Simulation summary

crystal, space group, case, functional, result
AlB₄C₆N₂, Amm2, -, HSE06 hybrid DFT, theoretical band-gap energy 1.3 eV
CoV3O9, C2/c, -, r2SCAN+U, theoretical smallest direct gap 1.76 eV
VTc₂Ga, Fm3̄m, (311)-oriented surface, r2SCAN+rVV10, workfunction 4.5 eV
chalcopyrite ZnSnN₂, -, -, r2SCAN meta-GGA, formation energy from the elements -0.1 eV per atom